DFT results

According to r²SCAN ΔSCF on r²SCAN+rVV10 geometries, a Cl atom (in Cl2Ga; bonded to Ga, and to Ir of the surface) of reacted GaCl3 (split into Cl2Ga (on Ir) and Cl (on Ir)) on bare Ir(111) (coverage 0.98 per nm²) (remark: its lab check passed, but had no case like this; other products may be lower) has a core-level Cl 2p3/2 binding energy (from the Fermi level, calibrated to one measured line) of 197.96 eV.